[r²SCAN + SOC] orthorhombic FeIr2 (Cmcm): anisotropy constant K = 1.74 MJ/m³, magnetic anisotropy energy (MAE) = 0.44 meV per magnetic atom
[r²SCAN+rVV10] monoclinic SSeTeZr (P21/m): C25 = 0.6 GPa
[r²SCAN+rVV10 with HSE06 band edges] Rb3Tl2I5 (C2/m), interstitial Tl: acceptor level (0/−1) below Ec = 0.76 eV
[DFT-r2SCAN] anhydrite (CaSO4) (Cmcm), at 600 K: heat-carrier mean free path (median) = 6.1 nm, thermal-conductivity-weighted median phonon lifetime = 1.8 ps
[r²SCAN + SOC] HfCoB4 (Cmmm): Co orbital moment for magnetization along the b axis = 0.029 μB, cobalt orbital moment m_orb for S ∥ c = 0.019 μB
[r²SCAN with HSE06 band edges] monoclinic Al4O15Sc2Sr6 (C2), aluminum antisite on the scandium site (Al_Sc), at the defect's most favorable μ limit (remark: further charges may be stable): midgap formation energy = 0.72 eV
[DFT-r2SCAN] Zn4MnSe5 (Cm): √⟨u²⟩ per Cartesian component for Zn at 0 K = 0.049 angstrom, √⟨u²⟩ per Cartesian component for Mn at 0 K = 0.051 angstrom, √⟨u²⟩ per Cartesian component for Se at 0 K = 0.043 angstrom
[DFT-r2SCAN] tetragonal BaLa2 (I4/mmm): cell volume per atom = 45.7 Å³ per atom
[r²SCAN + SOC] monoclinic AgCl6CrTl2 (C2/m): anisotropy constant K = 0.0015 MJ/m³, magnetic anisotropy energy (MAE) = 0.0022 meV per magnetic atom
[DFT-r2SCAN] Ba8Bi4O17 (P1): polaron-renormalized electron effective mass = 1.8 m_0, m_pol (holes) = 2.4 m_0
[DD-RSH-CAM] orthorhombic Ca2Ge (Pnma), nitrogen-on-germanium substitution (N_Ge): donor level (+1/0) above Ev = 0.47 eV, donor level (+1/0) below Ec = 0.22 eV
[DFT-r2SCAN] orthorhombic Al9Au2Y3 (Immm): Au-site Vzz = 3.80 ×10²¹ V/m², η of the EFG at Au = 0.77, absolute value of the nuclear quadrupole coupling constant of gold = 50.3 MHz, frequency of the uppermost Au NQR line = 27.5 MHz
[DFT-r2SCAN] tetragonal IrRu4V5 (P4/mmm), Mössbauer hyperfine parameters of 193Ir: Mössbauer quadrupole splitting of iridium = 0.86 mm/s, Ir-site Vzz = 5.58 ×10²¹ V/m², η of the EFG at Ir = 0.00
[HSE06 + SOC] hexagonal CaGeZn (P-6m2): Seebeck coefficient along a at zero doping and T = 300 K = -8 μV/K, Seebeck coefficient along a at zero doping and T = 900 K = 6 μV/K
[DFT-r2SCAN] orthorhombic F2N4NbSr5 (Amm2): n(Nb 4d) per atom summed over filled states = 3.1, niobium 4d band centre (filled states only, valence band top at zero) = -3.99 eV, n(N 2p) per atom summed over filled states = 4.5, nitrogen 2p band centre (filled states only, valence band top at zero) = -3.00 eV, n(F 2p) per atom summed over filled states = 5.8, fluorine 2p band centre (filled states only, valence band top at zero) = -7.66 eV
[r²SCAN with HSE06 band edges] monoclinic Ca4GeN4 (P21/c), nitrogen self-interstitial (N_i) (remark: further charges may be stable): unpaired-spin count for q = +3 = 0.00
[DFT-r2SCAN] ScIr3B3 (P63/m): Ir-site Vzz = 16.1 ×10²¹ V/m², η of the EFG at Ir = 0.24
[DFT-r2SCAN] orthorhombic Co2InTi2 (Immm): Néel temperature TN = 175 K
[vdW-DF2] K (Im-3m): elastic constant C33 = 4.4 GPa
[r²SCAN + SOC] monoclinic F4KMn (P21/c): anisotropy constant K = 0.017 MJ/m³, magnetic anisotropy energy (MAE) = 0.0089 meV per magnetic atom
[r²SCAN+rVV10] orthorhombic RhSe2Y4 (Cmcm): Rh-site Vzz = -13.1 ×10²¹ V/m², η of the EFG at Rh = 0.66, Se-site Vzz = -1.51 ×10²¹ V/m², η of the EFG at Se = 0.90
[r²SCAN + SOC] orthorhombic Co3Cr (Pmmn): anisotropy constant K = 0.083 MJ/m³, magnetic anisotropy energy (MAE) = 0.0057 meV per magnetic atom
[DFT-r2SCAN] rhombohedral CoIr3Y2 (R-3m), Mössbauer hyperfine parameters of 193Ir: Mössbauer quadrupole splitting of iridium = -3.94 mm/s, Ir-site Vzz = -23.6 ×10²¹ V/m²
[DFT-r2SCAN] tetragonal InPt2Zr2 (P4/mbm): Pt-site Vzz = 23.8 ×10²¹ V/m², η of the EFG at Pt = 0.58